Computed values

SevenNet-0+D3(BJ) (machine-learned potential) predicts that a neutral nitrogen vacancy defect (site 8 of 8) in ordered In0.25Ga0.25Al0.5N (space group Cm) (supercell size: 32 atoms, reference: pure elements) has a defect formation energy of 3.2 eV.
MACE-MPA-0 (machine-learned potential) gives a neutral gold vacancy defect in Au3Cd (space group Pm-3m) (32-site supercell, μ_Cd at the Cd-rich limit) a defect formation energy of 0.2 eV.
PBE predicts that a neutral Se vacancy (next to 3 Nb) in NbWSe2Te2 (space group P3m1) (24-atom cell, from the pure elements) (remark: doubtful: it includes the strain energy of another functional's geometry) has a defect formation energy of 2.4 eV.
PET-OMat-S+D3(BJ) (machine-learned potential) gives a neutral Li interstitial in Hf2Zr2SnS10 (space group P-3m1) (45-atom cell, from the pure elements) a defect formation energy of -1.9 eV.
PET-OMat-S (machine-learned potential) predicts that neutral antisite ruthenium on the lanthanum sublattice in C15 LaRu2 (space group Fd-3m) (24-site supercell, μ_Ru at the Ru-rich limit) has a defect formation energy of 2.3 eV.
PBE+D3 gives a neutral Ge vacancy in GeSiO4 (space group P21) (24-atom cell, from the pure elements) (remark: doubtful: it includes the strain energy of another functional's geometry) a defect formation energy of 11.1 eV.
PBE predicts that neutral antisite magnesium on the zinc sublattice in ordered Mg0.5Zn0.5O (space group R-3m) (supercell size: 28 atoms, reference: pure elements) has a defect formation energy of -2.7 eV.
PBEsol predicts that neutral antisite silicon on the tantalum sublattice (8-fold site) in gamma-pentatantalum trisilicide (32-site supercell, μ_Ta at the Ta-rich limit) (remark: doubtful: it includes the strain energy of another functional's geometry) has a defect formation energy of 3.0 eV.
PET-OMat-S (machine-learned potential) gives the neutral bismuth self-interstitial in NiAs-type platinum monobismuthide (32-site supercell, μ_Pt at the Pt-rich limit) a defect formation energy of 3.3 eV.
PET-MAD-S 1.6 (machine-learned potential) predicts that a neutral Pd vacancy in IrPt2PdSi4 (space group Pm) (under +2% of biaxial strain in the (001) plane (on the ordered crystal's own axes), 32-atom cell, from the pure elements) has a defect formation energy of 2.3 eV.
MACE-MPA-0 (machine-learned potential) predicts that neutral lithium at an interstitial site in Hf2ZrGeO8 (space group P2/m) (supercell size: 24 atoms, reference: pure elements) has a defect formation energy of -1.2 eV.
PET-OMAD-S (machine-learned potential) gives neutral antisite platinum on the titanium sublattice in TiPtS4 (space group P-3m1) (supercell size: 24 atoms, reference: pure elements) (remark: doubtful: it includes the strain energy of another functional's geometry) a defect formation energy of 3.3 eV.